First-principles data

Task: estimate the DFT-PBEsol result for the (44-81) twin boundary in WC-type TaN (remark: not checked against measurements; a lower structure may exist).
Answer: work of separation into two free surfaces 4.59 J/m²

Q: What does DFT-PBEsol give for the Σ9 (114) twin boundary in B20 CoSi (remark: not checked against measurements)?
A: The work of separation into two free surfaces is 3.75 J/m².